Simulation summary

When gaseous XeF4⁺ (doublet, cation of: xenon tetrafluoride) is calculated with ωB97X-D3(BJ), the Xe–F interatomic distance (central atom to ligand) is 1.869 angstrom, the smallest angle subtended at xenon by two bonded fluorine atoms is 89 ° and the max. bond angle F-Xe-F is 162 °.